Simulation summary

Compound & Case & Functional & Remark & Segregation energy from its most stable form, off the lattice sites beside an empty Co site, in bulk CoSi2 (negative if bound) (most stable site) [eV] \\
\hline
Ta substitution for Co at the Σ11 (113)[1$\bar{1}$0] symmetric tilt GB in fluorite CoSi$_2$ & one solute atom per 0.94 nm² & RPBE & not checked against measurements & -1.42 \\